Calculated properties

HfTiS3Se in Cm, #8 by r2SCAN+D3(BJ) → calculated minimum direct energy gap 0.468 eV